Formula  System  Functional  Remark  Thermodynamic transition level ε(0/-1) relative to the valence band maximum of amorphous In$_{2}$O$_{3}$ [eV]  Thermodynamic transition level ε(-1/-2) relative to the valence band maximum of amorphous In$_{2}$O$_{3}$ [eV]
interstitial O near the a-HfO$_{2}$/a-In$_{2}$O$_{3}$ interface  a-HfO$_{2}$, 0.0 Å from interface 1, neighbours 1 Hf + 2 O at q = +2, 2 Hf + 1 In at q = -2  HISS  one site in one model; a metastable level in HSE06; not converged with the cell's size; the same calculation in HSE06 missed its lab check  2.92  1.81